Calculated properties

According to HSE06 hybrid DFT, substitutional germanium (Ge_Si) near the interface in an amorphous SiO2-on-InGaZnO4 stack, both layers amorphous (interface 2, depth 5.7 Å into a-SiO2, 4 oxygen neighbors) (remark: one site in one model; shallow levels aren't counted) has a q for E_VBM ≤ E_F ≤ E_CBM in a-InGaZnO4 of 0.00 e.